Computed values

At the TM level, a 2D sheet of LiScI4 (space group C2/m) (2 layers) shows an electron affinity χ of 4.5 eV.
According to HSE06, a (110)-oriented lead diselenide surface (space group Pa-3) (10.1 Å film) has an electron affinity χ of 3.1 eV.
According to r2SCAN, a thin (010)-oriented layer of Ba3Cu2O5 (about 8 Å thick (on the ordered crystal's own axes), with Pb for the outermost Ba) (remark: doubtful) has an electron affinity χ of 3.5 eV.
At the PBEsol level, a (100)-oriented Rb2CdF2Cl2 surface (space group I4/mmm) (11.4 Å film) shows an electron affinity χ of 2.5 eV.
At the r2SCAN level, a (100) film of Fr2SnI4 (about 9 Å thick (on the ordered crystal's own axes), with Br for the outermost I) shows an electron affinity χ of 3.2 eV.
At the rVV10 level, a sheet of Sn2GeS2Se4 (space group C2/m) (1 layer) shows an electron affinity χ of 5.7 eV.
According to sX-LDA, a (11-20)-oriented Cs3RbK2Sb2 surface (space group P3m1) (15.4 Å film) has an electron affinity χ of 2.3 eV.
According to HSEsol, a (100)-oriented Cs2PbCl2At2 surface (space group I4/mmm) (5.7 Å film) has an electron affinity χ of 2.3 eV.
At the HISS level, a (010)-oriented Ba3MoO6 surface (space group C2/m) (12.1 Å film) (remark: doubtful: the cells may differ in a second way, such as a distortion that only some of them made, so their differences needn't come from the stated change) shows an electron affinity χ of 1.6 eV.
At the EV93 level, a 2D sheet of HgVO3 (space group P-1) (1 layer) shows an electron affinity χ of 4.8 eV.
At the WC level, a (100)-oriented orthorhombic beryllium silicon nitride surface (10.0 Å film) shows an electron affinity χ of 3.2 eV.
At the r2SCAN+D4 level, the (100) face of potassium aurate(III) (space group Cmcm) (8.7 Å film) shows an electron affinity χ of 2.2 eV.